Computed values

Calculations on rhombohedral Zn3GeO4 (space group R3m) with GGA-PBE (remark: doubtful: the gap is so narrow that the bands may be inverted) yield a reciprocal of the direction-averaged inverse hole effective mass of 3.277 m_e.

Calculations on orthorhombic Y2Se2HI (space group Pmm2) with GGA-PBE (remark: doubtful: the gap is so narrow that the bands may be inverted) yield a reciprocal of the direction-averaged inverse hole effective mass of 1.209 m_e.

Calculations on LiSiNO (space group Pca21) (-1.2% uniaxial strain along [010]) with vdW-DF-C09 yield a reciprocal of the direction-averaged inverse hole effective mass of 2.012 m_e, a strain-induced change in total energy of 0.683 meV per atom and a uniaxial stress σ (positive in tension) of -1.853 GPa.

Calculations on trigonal Hf2GeO6 (space group P-3m1) with GGA-PBE yield a reciprocal of the direction-averaged inverse hole effective mass of 0.970 m_e.

With GGA-PBE, we obtain for marcasite FeS2 (space group Pnnm) (+2% biaxial strain in the (001) plane, other dimensions held) (remark: doubtful) a reciprocal of the direction-averaged inverse hole effective mass of 1.193 m_e.

Calculations on rhombohedral AlGa3Zn2O8 (space group R-3m) (+1.5% equibiaxial strain in (0001), other strain components zero) with GGA-PBEsol (remark: doubtful) yield a reciprocal of the direction-averaged inverse hole effective mass of 1.440 m_e.

Calculations on a 2D sheet of MoWS3Se (uniaxial ΔL/L0 = -1.6% along the in-plane direction orthogonal to a shortest lattice vector) with GFN1-xTB (tight binding) (remark: doubtful) yield a reciprocal of the direction-averaged inverse hole effective mass of 0.880 m_e.

With GGA-PBEsol, we obtain for In2BAlN4 (space group I-4) (-1% biaxial strain in the (001) plane) a reciprocal of the direction-averaged inverse hole effective mass of 1.125 m_e, a strain-induced change in total energy of 1.837 meV per atom and a mean biaxial stress (tension positive) of -2.585 GPa.

With GFN1-xTB (tight binding), we obtain for zinc-blende SiGe (+1.5% equibiaxial strain in (001), other strain components zero) a reciprocal of the direction-averaged inverse hole effective mass of 0.197 m_e, a strain-induced change in total energy of 5.263 meV per atom and a mean biaxial stress (tension positive) of 2.331 GPa.

Calculations on tetragonal GeSc2Se2Te2 (space group I-4m2) (uniaxial strain ε = +2.25% along [100]) with SCAN yield a reciprocal of the direction-averaged inverse hole effective mass of 0.408 m_e.

With revTPSS, we obtain for tetragonal Zr2SnPbO6 (space group P4/mmm) (remark: doubtful) a reciprocal of the direction-averaged inverse hole effective mass of 0.415 m_e.

Calculations on orthorhombic Sn2CaBaO6 (space group Imm2) with GGA-PBE (remark: doubtful) yield a reciprocal of the direction-averaged inverse hole effective mass of 2.250 m_e.

Calculations on In3Ga2Al3P8 (space group Cm) (+1.5% biaxial strain in the (001) plane, other dimensions held) with r²SCAN yield a reciprocal of the direction-averaged inverse hole effective mass of 0.265 m_e, a strain-induced change in total energy of 5.759 meV per atom and a mean biaxial stress (tension positive) of 2.748 GPa.

Calculations on KInP2S7 (space group C2) (-1.5% biaxial strain in the (010) plane) with r²SCAN yield a reciprocal of the direction-averaged inverse hole effective mass of 1.354 m_e, a strain-induced change in total energy of 1.886 meV per atom and a mean biaxial stress (tension positive) of -0.749 GPa.

Calculations on rhombohedral ZnMgGe2O6 (space group R3) (using the MgZnSn2O6 cell parameters) with DFT-LDA yield a reciprocal of the direction-averaged inverse hole effective mass of 1.956 m_e.

Calculations on tetragonal Hf2SrBaO6 (space group P4/mmm) with MS2 (remark: doubtful) yield a reciprocal of the direction-averaged inverse hole effective mass of 1.218 m_e.